First-principles data

According to r2SCAN+rVV10, one Kr atom in amorphous Si3N4 (at one cell's bottleneck, in a ring of 5 Si and 5 N atoms, centred 1.85 Å from the nearest atom of the undisturbed glass, closest contact Kr to Si 2.23 Å, at the transition state) (remark: a learned potential made the glass; bonds of the glass change; a lower path may be missing) has a Kr Bader charge of -0.14 e, a displacement of the most displaced atom of the amorphous host of 0.64 angstrom and a glass strain energy of 4.07 eV.
According to r2SCAN+rVV10, one Kr atom in amorphous SiN:H containing 20 at.% hydrogen (modeled as Si<sub>44</sub>N<sub>62</sub>H<sub>26</sub>) (most stable site in a single supercell, center 3.13 Å from the nearest unperturbed host atom, shortest guest–host distance d(Kr–H) = 3.13 Å, static) (remark: the glass is a bond-switching model) has a Kr Bader charge of 0.00 e, a displacement of the most displaced atom of the amorphous host of 0.01 angstrom and a glass strain energy of 0.00 eV.
At the r2SCAN+rVV10 level, one Kr atom in non-crystalline SiO<sub>2</sub> of normal mass density from a bond-switching simulation (most stable site in a single supercell, center 3.2 Å from the nearest unperturbed host atom, shortest guest–host distance d(Kr–O) = 3.24 Å, static) (remark: the glass is a bond-switching model) shows a Kr Bader charge of 0.01 e, a displacement of the most displaced atom of the amorphous host of 0.06 angstrom and a glass strain energy of 0.00 eV.
At the r2SCAN+rVV10 level, one Kr atom in a-Si<sub>2</sub>N<sub>2</sub>O (most stable site in a single supercell, center 2.68 Å from the nearest unperturbed host atom, shortest guest–host distance d(Kr–N) = 2.81 Å, static) (remark: a learned potential made the glass; bonds of the glass change; counted from a lower form of the glass) shows a Kr Bader charge of 0.00 e, a displacement of the most displaced atom of the amorphous host of 1.34 angstrom and a glass strain energy of 0.15 eV.